Calculations on Ru2CoNi3 [P3m1] with r2SCAN yield a calculated electronic band gap of 0.00 eV.